Computed values

| Formula | Space group | Theory | Surface energy [J/m²] |
|---|---|---|---|
| ordered Sn0.5Ge0.5O2(110) surface | #113 | DFT-r2SCAN | 1.2 |